Calculated properties

According to r²SCAN, MnCo₃Zn [Cmcm] has a d ln μ/d ln V of the magnetic moment μ of 0.63 and a bulk modulus under hydrostatic loading of 160 GPa.

At the r²SCAN level, CaFeNiGe2 [I-4m2] shows a d ln μ/d ln V of the magnetic moment μ of 0.75 and a bulk modulus under hydrostatic loading of 90.4 GPa.

According to r²SCAN, Ba3Sr2In2 [R-3m] has a d ln μ/d ln V of the magnetic moment μ of 0.17 and a bulk modulus under hydrostatic loading of 18.7 GPa.

According to r²SCAN, AlCrRhO₆ [P4₂nm] has a d ln μ/d ln V of the magnetic moment μ of 1.36 and a bulk modulus under hydrostatic loading of 238 GPa.

At the r²SCAN level, PdPt₄ [Immm] shows a d ln μ/d ln V of the magnetic moment μ of 9.21 and a bulk modulus under hydrostatic loading of 247 GPa.

According to r²SCAN, L12 Fe₃Ni has a d ln μ/d ln V of the magnetic moment μ of 0.52 and a bulk modulus under hydrostatic loading of 176 GPa.

According to r²SCAN, CaCo₂As₂ [I4/mmm] has a d ln μ/d ln V of the magnetic moment μ of 0.60 and a bulk modulus under hydrostatic loading of 89.7 GPa.

According to r²SCAN, Ti₆CrCo₅ [Cmmm] has a d ln μ/d ln V of the magnetic moment μ of 2.98 and a bulk modulus under hydrostatic loading of 161 GPa.

According to r²SCAN, Fe8RhS8 [Fmmm] has a d ln μ/d ln V of the magnetic moment μ of 0.57 and a bulk modulus under hydrostatic loading of 80.0 GPa.

According to r²SCAN, Gd₅Fe₂B₆ [R-3m] has a d ln μ/d ln V of the magnetic moment μ of 0.11 and a bulk modulus under hydrostatic loading of 71.9 GPa.

According to r²SCAN, V4W3Al [Pmmm] has a d ln μ/d ln V of the magnetic moment μ of 11.6 and a bulk modulus under hydrostatic loading of 226 GPa.

At the r²SCAN level, Y₂V₂Si₂C [C2/m] shows a d ln μ/d ln V of the magnetic moment μ of 7.60 and a bulk modulus under hydrostatic loading of 119 GPa.

According to r²SCAN, Fe₂RuZnC [P4/mmm] has a d ln μ/d ln V of the magnetic moment μ of 1.20 and a bulk modulus under hydrostatic loading of 189 GPa.

At the r²SCAN level, Ti3Mn2Fe [P4/mmm] shows a d ln μ/d ln V of the magnetic moment μ of 5.54 and a bulk modulus under hydrostatic loading of 68.9 GPa.

At the r²SCAN level, Sc3MgN [C2/m] shows a d ln μ/d ln V of the magnetic moment μ of 1.54 and a bulk modulus under hydrostatic loading of 74.0 GPa.

At the r²SCAN level, trimanganese dinitride [R-3c] shows a d ln μ/d ln V of the magnetic moment μ of 0.86 and a bulk modulus under hydrostatic loading of 106 GPa.